{"compound": "SnGe3SSe3", "space_group": "Pm", "method": "PBEsol", "V/N [Å³ per atom]": 22}
{"compound": "InAl2PSb2 (11-20) surface", "space_group": "P3m1, No. 156", "system": "8.5 Å thick", "method": "MS-B86bl", "remark": "doubtful: it includes the strain energy of another functional's geometry", "surface formation energy [J m-2]": 0.4}
{"compound": "CaH2O2", "space_group": "P-3m1", "system": "neutral Li interstitial, 70-atom cell, from the pure elements", "method": "HSE06", "remark": "doubtful: it includes the strain energy of another functional's geometry", "E_form [eV]": 1.5}
{"compound": "MoCr", "system": "(110) film, about 10 Å thick, with tungsten in place of the outermost chromium", "method": "PBEsol", "computed energy gap [eV]": 0.0}
{"compound": "Y3Ni2AuIn3 (10-10) surface", "space_group": "P-62m, No. 189", "system": "6.5 Å thick", "method": "HSE06", "computed energy gap [eV]": 0.0}
{"compound": "MgNiIn (100) surface", "space_group": "Pnma, No. 62", "system": "17.0 Å thick", "method": "r²SCAN", "N(E) within ~0.2 eV of EF [states/eV per atom]": 0.536}
{"compound": "LiNbSO", "space_group": "C2/m, No. 12", "method": "PBEsol", "remark": "doubtful: the cells may differ in a second way, such as a distortion that only some of them made, so their differences needn't come from the stated change", "effective mass of electrons [mₑ]": 0.80}
{"compound": "InGa2Al5N8", "space_group": "P3m1", "system": "neutral Ga-on-In antisite, 64-atom cell, from the pure elements", "method": "PBEsol", "E_form [eV]": -1.9}
{"compound": "Ca4MgIn3", "space_group": "R-3m, No. 166", "system": "Ag_{Mg}, substitution level 1/4", "method": "PBEsol", "N(E) within ~0.4 eV of EF [states/eV per atom]": 0.520}
{"compound": "Y3C", "space_group": "Immm, No. 71", "method": "r²SCAN+SOC", "remark": "doubtful: it includes the strain energy of another functional's geometry", "E_form [eV atom⁻¹]": -0.3}
{"compound": "Ca2TaIr4Si3", "space_group": "P-4m2, No. 115", "system": "Si_{Ir}^{0} (site 1 of 3), 30-site supercell, all Δμ = 0 relative to the elemental phases", "method": "r²SCAN", "E_form [eV]": 2.3}
{"compound": "Ir8Si3Ge", "space_group": "Pm, No. 6", "method": "r²SCAN", "average bond length from Si to its 7 closest atoms [angstrom]": 2.480, "average bond length from Ge to its 7 closest atoms [angstrom]": 2.522}
{"compound": "BaAu3Ga2", "space_group": "P6/mmm, No. 191", "system": "Hg_{Au}, substitution level 1/18", "method": "PET-OMAD-S (machine-learned potential)", "substitution energy [eV]": 0.4}
{"compound": "dititanium carbide (Ti2C)", "space_group": "Fd-3m, No. 227", "method": "HSE06", "N(E) within ~0.4 eV of EF [states/eV per atom]": 0.318}
{"compound": "La3Ga3Al", "space_group": "P-1, No. 2", "method": "SG4", "N(E) within ~0.4 eV of EF [states/eV per atom]": 0.740}
{"compound": "Ba5Sr4 (100) surface", "space_group": "I4/mmm, No. 139", "system": "21.5 Å thick", "method": "HSE06", "remark": "doubtful: it includes the strain energy of another functional's geometry", "surface formation energy [J m-2]": 0.3}